{"compound": "Ag2SiTe3", "space_group": "Cm", "system": "Hg substituting for Ag (HgAg), 1/12 substitution", "method": "HSE", "calculated widest gap near the Fermi level [eV]": 0.787, "calculated gap between filled and empty levels [eV]": 0.000}